Simulation summary

Q: What does r²SCAN on HSE06 geometries give for a defect pair of Mg on the Ga site and Zn on the Ga site (Mg$_{\mathrm{Ga}}$–Zn$_{\mathrm{Ga}}$) in gallium monophosphide (charge -1, spin 1/2, about Cs symmetry, nucleus: P with 2 Ga at 2.32 Å, 1 Zn at 2.36 Å and 1 Mg at 2.52 Å, with the most spin) (remark: probably depends on the cell's size; the isotropic part lacks core polarization)?
A: The isotropic ³¹P hyperfine coupling constant is 86.9 MHz and the ³¹P dipolar HFC A$_{dip}$ (A∥ = A$_{iso}$ + 2A_dip) is 87.3 MHz.